Σ5 (310)[001] symmetric tilt coincidence-site-lattice boundary in CsCl-type NiAl with Zn occupying the Ni site, one solute atom per 0.78 nm² by DFT (PBEsol) (remark: not checked against measurements) → energy change on moving the solute from a substitutional site in bulk NiAl to the most stable segregation site -0.63 eV